DFT results

When the reaction CCN* → C2* + N* on Si-terminated NiSi2(111) is calculated with harmonic transition-state theory on rev-vdW-DF2 (remark: this method missed its lab check on barriers; the surface itself rearranges; a much lower path may exist), the log10 kf(200 °C) in s⁻¹ is -9.0, the log10 kf(300 °C) in s⁻¹ is -5.2, the log10 kf(400 °C) in s⁻¹ is -2.5 and the 300 °C reverse rate constant per site at unit coverages, log10(k/s⁻¹) is 6.0. When P at the O position (P(O)) in α-quartz silicon dioxide (total spin moment of 2 μB in the +1 charge state and 1 μB in the 0 charge state) is calculated with DD-r2SCAN (remark: the spin is unsure; such values missed their lab check), the full width at half maximum of the emission band at 0 K for electron capture at charge +1 is 0.64 eV and the emission FWHM at 0 K for hole capture in charge state 0 is 0.62 eV. We ran DFT-PBEsol on the Ta (bcc) Sigma 19 (532)/[-111] symmetric tilt boundary (remark: not checked against measurements; may depend on the cell's size) and found that its work of separation is 4.76 J/m2. We ran PBE0-D3(BJ)//ωB97X-D3(BJ) on the gas-phase dissociative electron attachment e⁻ + BMe(OEt) → BMe + OEt⁻ (remark: not checked against measurements) and found that its thermochemical threshold at 0 K is 3.32 eV. We ran ωB97X-D3(BJ) on the reactant complex of the gas-phase protolysis Ir(MeCp)(chd) + HCl → Ir(chd)Cl + MeCpH (singlet; MeCpH: 1-methylcyclopentadiene, chd: 1,3-cyclohexadiene) and found that its H–C separation for the bond created by the reaction is 2.63 angstrom and its H-C Mayer bond order (bond formed by the reaction) is 0.00. When MoAl5 (P6322) (r2SCAN structure) is calculated with LAK + Boltzmann transport with a constant mean free path (remark: not checked against measurements), the relative resistivity change in a transverse magnetic field (orbital effect, averaged over three axes, B times mean free path of 100 T nm) is 0.67 %, the relative resistivity change in a transverse magnetic field (orbital effect, averaged over three axes, B times mean free path of 1000 T nm) is 21 %, the longitudinal orbital MR (three-axis average, field × mean free path = 100 T nm) is 0.17 % and the longitudinal orbital MR (three-axis average, field × mean free path = 1000 T nm) is 6.4 %. We ran DFT (r2SCAN) on the 90° head-to-tail DW on (011) in o-ZrO2 (Pca2_1) (a twin that exchanges b and c, by the operation (a,c,-b)) (remark: not checked against measurements) and found that its domain wall energy density is 524.2 mJ/m², its Eb for whole-wall migration by one step, oxygen staying within its cation tetrahedron is 95.2 mJ/m² and its change in polarization across the wall, with oxygen staying in its cation tetrahedron is 73.1 μC/cm2. We ran r2SCAN+rVV10 on Hf0.5Zr0.5O2:Sn (18.8 cat%) in the monoclinic P21/c phase (fully relaxed, single Hf13Zr13Sn6O64 SQS) (remark: not checked against measurements) and found that its Hill-averaged bulk modulus is 186 GPa and its shear modulus (Voigt–Reuss–Hill average) is 76 GPa.